First-principles data

Formula, Space group, Functional, Highest polar longitudinal frequency [cm-1]
CoSbS, P213, DFT-r2SCAN, 355